Computed values

Within r2SCAN meta-GGA, In₄Ag₅Ni (C2/m) ((001) plane strained biaxially by +2.4%) is found to have a V/N of 21.0 Å³ per atom.